When a wurtzite-type ZnO(0001) capacitor with Ta-terminated TaN(111) electrodes at zero bias (8 cation planes across the film, misfit taken up by straining the rock-salt TaN, single-domain configuration) is calculated with RPBE on r2SCAN+rVV10 geometries (remark: not checked against measurements; an interface reacted; sensitive to the k-mesh; carriers spilled into the film in r2SCAN+rVV10, so barriers and fields reflect a pinned band edge, not the interface), the E_z in the film (+z along the out-of-plane polarization) is -0.1 MV/cm.

We ran ωB97X-D3(BJ) on the transition state of the gas-phase reaction Si(CH3)3(N(CH3)2) + cyclo[OSiH2OSiH2] → Si(CH3)3(OSiH2OSiH2N(CH3)2) (singlet path; second reactant: a molecular model of a siloxane ring of two Si; surface modeled: silica) and found that its length of the breaking Si–N bond is 1.98 Å, its Mayer bond order for the Si-N bond being cleaved is 0.62, its length of the breaking Si–O bond is 2.23 Å, its Mayer bond order for the Si-O bond being cleaved is 0.32, its r_Si–O (forming bond) is 1.92 Å and its forming-bond Si-O Mayer BO is 0.60.

When the formation of Co(SiH3)2(CO)3 from Co(CO)3 and Si2H6 by gas-phase oxidative addition is calculated with ωB97X-D3(BJ), the Hirshfeld charge of Co in the first reactant is 0.06 e, the Si-Si bond length (reacting bond, second reactant) is 2.33 Å, the order of the reacting silicon-silicon bond in the second reactant from Mayer analysis is 0.95 and the Hirshfeld stockholder charge on the Si atom where the second reactant reacts is 0.2 e.

When a shorted capacitor of polar (Pca21) Hf0.5Zr0.5O2 (001) between W(110) electrodes (8 cation planes thick, ordered alloy, bcc W strained to fit the film, abrupt single-domain model, polarization counted from cubic fluorite, with Ti in place of all the outermost cations at its top interface, polarized away from the top interface) is calculated with r2SCAN+rVV10 (remark: not checked against measurements), the E_z in the film (+z along the out-of-plane polarization) is 0.9 MV/cm.

We ran DD-r2SCAN on the Zn(Si) defect in c-Si (most stable configuration of each charge state) and found that its relaxation volume in charge state -2 with the Fermi level at the valence band maximum is 1.3 Å³, its relaxation volume for q = -2, E_F at the CBM is 6.8 Å³, its dΔE_f/dε for (001) in-plane biaxial strain (positive in tension), q = -2, ε_F = 0 at the VBM is -10 meV/% and its dE^f/dε under [110] uniaxial tension, charge state -2, E_F = E_V is -5 meV/%.

We ran RPBE//rev-vdW-DF2 on atomic O adsorbed on Ir(111) precovered with 1.2 (EtCp) per nm² (1.61 nm² cell) (remark: the same calculation in rev-vdW-DF2 missed its lab check on clean surfaces; the clean surface's cell may differ in width) and found that its change in adsorption energy relative to the clean surface (positive = weaker binding) is 0.05 eV.

When a Cl atom (bonded to Si) of intact adsorbed SiCl4 on clean (0001) surface of ruthenium (adsorbed at a surface density of 0.99 × 10¹⁴ per cm²) is calculated with r2SCAN ΔSCF on r2SCAN+rVV10 geometries (remark: not checked against measurements; at best metastable, as a reacted form is lower), the ΔBE_initial(Cl 2p3/2) vs. Cl bonded to Si in SiCl4(g), with Φ of the adsorbate-free surface added is 1.41 eV.

We ran r2SCAN ΔSCF on r2SCAN+rVV10 geometries on a C atom (in C2H6N; bonded to 3 H and N; C-N 1.47 Å) of the adsorbed product of the step Hf(NMe2)4 → Hf(NMe2)3* + NMe2* on bare (10-10) face of AlN (adsorbed at a surface density of 1.08 × 10¹⁴ per cm²) (remark: not checked against measurements; the product may have lower forms) and found that its C 1s binding energy shift relative to C bonded to 3 H and one N in gas-phase TDMAH is -1.02 eV, its initial-state C 1s CLS vs C bonded to 3 H and N in Hf(NMe2)4(g) is 0.20 eV and its C 1s binding-energy shift due to final-state effects, relative to carbon bonded to 3 H and N in gaseous tetrakis(dimethylamido)hafnium is -1.22 eV.